Si [Fd-3m], niobium replacing silicon at the Shockley partial of 30° character, Burgers vector 1/6⟨112⟩, line along ⟨110⟩, glide plane (111), core structure: glide set, with its core atoms paired along the line, one defect per 15.4 Å of line by HSE06 on r²SCAN geometries (remark: the same calculation in r2SCAN missed its lab check) -> binding energy to the dislocation (positive if they attract, Fermi level 0.16 eV above the valence band) 1.42 eV, binding energy to the dislocation (positive if they attract, Fermi level 1.11 eV above the valence band) 0.87 eV
SiC [P6_3mc], Ni_Si at a 90° Si-core Shockley partial on the (0001) basal plane, 4H polytype, Burgers vector 1/3⟨1-100⟩, line along ⟨11-20⟩, glide plane (0001), core structure: glide set, with the single-period reconstruction, one defect per 12.3 Å of line by HSE06 on r²SCAN geometries (remark: the same calculation in r2SCAN missed its lab check in Si) -> binding energy to the dislocation (positive if they attract, Fermi level 0.76 eV above the valence band) 3.25 eV, binding energy to the dislocation (positive if they attract, Fermi level 2.61 eV above the valence band) 1.83 eV
GaAs [F-43m], O substituting for As at the As-core Lomer edge dislocation, Burgers vector 1/2⟨110⟩, line along ⟨110⟩, glide plane (001), core structure: 5/7 ring, one defect per 16.0 Å of line by HSE06 on r²SCAN geometries (remark: the same calculation in r2SCAN missed its lab check in Si; includes the potential of a charged line, which depends on the cell; the crystal between the cell's cores is strongly sheared) -> binding energy to the dislocation (positive if they attract, Fermi level 0.28 eV above the valence band) 1.42 eV, binding energy to the dislocation (positive if they attract, Fermi level 0.69 eV above the valence band) 1.48 eV
GaP [F-43m], Si_Ga substitutional defect in the Ga core of a 60° full dislocation, Burgers vector 1/2⟨110⟩, line along ⟨110⟩, glide plane (111), core structure: glide set, with a 5/7 ring and a single period, one defect per 15.4 Å of line by r2SCAN (remark: this method missed its lab check in Si; includes the potential of a charged line, which depends on the cell) -> binding energy to the dislocation (positive if they attract, Fermi level at mid-gap, charge -1 at the core and +1 in the bulk) 0.86 eV, binding energy to the dislocation (positive if they attract, charge +1) 0.40 eV
InP [F-43m], substitutional Si on the P site at the In-core 90° Shockley partial, Burgers vector 1/6⟨112⟩, line along ⟨110⟩, glide plane (111), core structure: glide set, with the double-period reconstruction, one defect per 16.7 Å of line by r2SCAN (remark: this method missed its lab check in Si; includes the potential of a charged line, which depends on the cell) -> binding energy to the dislocation (positive if they attract, Fermi level 64% of the way up the gap, charge +1 at the core and -1 in the bulk) 0.59 eV, binding energy to the dislocation (positive if they attract, charge -1) 0.26 eV
Ge [Fd-3m], lead replacing germanium at the Shockley partial of 30° character, Burgers vector 1/6⟨112⟩, line along ⟨110⟩, glide plane (111), core structure: glide set, with its core atoms paired along the line, one defect per 16.1 Å of line by HSE06 on r²SCAN geometries (remark: the same calculation in r2SCAN missed its lab check in Si; an electronic state is unsure) -> binding energy to the dislocation (positive if they attract, charge 0) 0.33 eV
GaN [P6_3mc], interstitial Cu atom at a perfect basal ⟨a⟩ screw dislocation, Burgers vector 1/3⟨11-20⟩, line along ⟨11-20⟩, core structure: shuffle set, in the middle of a six-membered ring, one defect per 12.7 Å of line by dielectric-dependent r²SCAN hybrid on r²SCAN geometries (remark: the same calculation in r2SCAN missed its lab check in Si; the core shifts or is rebuilt, so it depends on the defects' spacing) -> binding energy to the dislocation (positive if they attract, charge +1) 2.14 eV
Pt [Fm-3m], Ar_Pt at the 60° 1/2⟨110⟩ dislocation, Burgers vector 1/2⟨110⟩, line along ⟨110⟩, glide plane (111), one defect per 8.3 Å of line by r²SCAN on PBEsol geometries (remark: this method missed its lab check in other metals) -> binding energy to the dislocation (positive if they attract) 1.82 eV
AlN [P63mc], Co on Al's site at the threading edge (a-type) dislocation, Burgers vector 1/3⟨11-20⟩, line along [0001], glide plane (1-100), core structure: 4 ring, one defect per 10.0 Å of line by HSE06 on r²SCAN geometries (remark: the same calculation in r2SCAN missed its lab check in Si; the clean core has a lower form, which was corrected for) -> binding energy to the dislocation (positive if they attract, charge -1) 1.27 eV, binding energy to the dislocation (positive if they attract, charge +1) 1.40 eV, binding energy to the dislocation (positive if they attract, charge 0) 1.22 eV
C [Fd-3m], N interstitial at the 90° Shockley partial dislocation, Burgers vector 1/6⟨112⟩, line along ⟨110⟩, glide plane (111), core structure: glide set, with the double-period reconstruction, one defect per 10.1 Å of line by r2SCAN (remark: this method missed its lab check in Si; the core shifts or is rebuilt, so it depends on the defects' spacing) -> binding energy to the dislocation (positive if they attract, Fermi level 0.01 eV above the valence band) 7.59 eV, binding energy to the dislocation (positive if they attract, Fermi level 3.88 eV above the valence band) 6.31 eV